{"formula": "Hf₂TiCrC₄ (010) surface", "sg": "C2/m, No. 12", "case": "4.7 Å film", "xc": "DFT (PBEsol)", "magnetic moment per atom [Bohr magnetons per atom]": 0.0}
{"formula": "Fe₄Ni₅", "case": "(100) surface slab, about 11 Å thick ({110} on the underlying cubic axes), with Ru for the outermost Fe", "xc": "DFT (PBEsol)", "magnetic moment per atom [Bohr magnetons per atom]": 1.4}
{"formula": "Zr₂VTe₄", "sg": "C2/m, No. 12", "xc": "BEEF-vdW", "magnetic moment per atom [Bohr magnetons per atom]": 0.3}
{"formula": "CoV", "case": "(110) surface slab, about 10 Å thick, with Cu for the outermost Co", "xc": "r2SCAN meta-GGA", "remark": "doubtful", "magnetic moment per atom [Bohr magnetons per atom]": 1.0}
{"formula": "MnNiSn (110) surface", "sg": "F-43m, No. 216", "case": "6.1 Å film", "xc": "DFT-LDA", "magnetic moment per atom [Bohr magnetons per atom]": 1.4}
{"formula": "Mn₂GeSe₄ (101) surface", "sg": "I-42m, No. 121", "case": "10.1 Å film", "xc": "r2SCAN meta-GGA", "remark": "not the ground state", "magnetic moment per atom [Bohr magnetons per atom]": 1.4}
{"formula": "MnCo₄Ni₈ (100) surface", "sg": "C2/m, No. 12", "case": "11.7 Å film", "xc": "r2SCAN meta-GGA", "magnetic moment per atom [Bohr magnetons per atom]": 1.3}
{"formula": "TiCo₂Ge (110) surface", "sg": "Fm-3m, No. 225", "case": "8.2 Å film", "xc": "r2SCAN meta-GGA", "magnetic moment per atom [Bohr magnetons per atom]": 0.4}
{"formula": "V₄WRu", "case": "(110) surface slab, about 8 Å thick, with Rh for the outermost Ru", "xc": "r2SCAN meta-GGA", "magnetic moment per atom [Bohr magnetons per atom]": 0.1}
{"formula": "Hf₂Co₆B", "case": "(111) surface slab, about 9 Å thick (on the ordered crystal's own axes), with Fe for the outermost Co", "xc": "DFT (PBEsol)", "magnetic moment per atom [Bohr magnetons per atom]": 0.7}
{"formula": "Gd2O2Te", "sg": "I4/mmm", "xc": "EV93", "magnetic moment per atom [Bohr magnetons per atom]": 2.8}
{"formula": "Pt2Ni", "sg": "I41/amd", "case": "(001) surface, 5.7 Å film", "xc": "r2SCAN meta-GGA", "magnetic moment per atom [Bohr magnetons per atom]": 0.6}
{"formula": "CrAl₄", "case": "(101) surface slab, about 12 Å thick ({215} on the underlying tetragonal axes), with In for the outermost Al", "xc": "rMS-RPBEl", "magnetic moment per atom [Bohr magnetons per atom]": 0.3}
{"formula": "Na₃VBr₆ (100) surface", "sg": "C2, No. 5", "case": "13.4 Å film", "xc": "r2SCAN meta-GGA", "magnetic moment per atom [Bohr magnetons per atom]": 0.2}
{"formula": "CaPdMnGe₂ (100) surface", "sg": "I-4m2, No. 119", "case": "8.3 Å film", "xc": "MS0", "magnetic moment per atom [Bohr magnetons per atom]": 0.7}
{"formula": "MnRuNiGa", "sg": "F-43m", "xc": "DFT-LDA", "magnetic moment per atom [Bohr magnetons per atom]": 1.0}
{"formula": "Co₂PtAl₃ (110) surface", "sg": "P4/mmm, No. 123", "case": "7.9 Å film", "xc": "DFT (PBEsol)", "magnetic moment per atom [Bohr magnetons per atom]": 0.2}
{"formula": "HfVGa", "case": "(100) surface slab, about 9 Å thick (on the ordered crystal's own axes), with Si for the outermost Ga", "xc": "DFT (PBEsol)", "magnetic moment per atom [Bohr magnetons per atom]": 0.1}
{"formula": "IrRhCoNi (11-20) surface", "sg": "R3m, No. 160", "case": "5.3 Å film", "xc": "DFT (PBEsol)", "magnetic moment per atom [Bohr magnetons per atom]": 0.8}
{"formula": "Mn₃Fe₂Co", "sg": "Cmm2, No. 35", "xc": "HSE12", "remark": "doubtful: the run may have ended in a false, metastable or unconverged electronic or spin state", "magnetic moment per atom [Bohr magnetons per atom]": 2.4}
{"formula": "Rh8Co", "sg": "I4/mmm", "xc": "HSE06 hybrid DFT", "remark": "not the ground state; doubtful", "magnetic moment per atom [Bohr magnetons per atom]": 0.8}
{"formula": "WHfTiS₆", "sg": "P312, No. 149", "xc": "r2SCAN meta-GGA", "magnetic moment per atom [Bohr magnetons per atom]": 0.2}
{"formula": "K2MnH6", "sg": "Fm-3m", "xc": "LDA (VWN)", "magnetic moment per atom [Bohr magnetons per atom]": 0.3}
{"formula": "MnCoO₄", "sg": "C2/m, No. 12", "case": "isolated sheet, 1 layer", "xc": "r2SCAN+D3(BJ)", "magnetic moment per atom [Bohr magnetons per atom]": 0.7}